Simulation summary

When Na<sub>2</sub>ScAsS<sub>4</sub> [P2/m] is calculated with GGA-PBEsol, the transverse speed of sound in a polycrystal is 3.378 km/s and the elastic Debye temperature is 412.6 K.
We ran r2SCAN meta-GGA on C54 TiSi<sub>2</sub> [Fddd] ((100) plane strained biaxially by +0.8%) and found that its electron-phonon coupling constant λ is 0.311 and its electrons' mean free path at 300 K is 11.33 nm.
We ran revM11 on InAl<sub>5</sub>As<sub>3</sub>Bi<sub>3</sub> [P3m1] and found that its calculated smallest direct gap is 4.098 eV.
We ran r2SCAN meta-GGA on TaCoGe [P4/nmm] and found that its volume is 14 Å³/atom.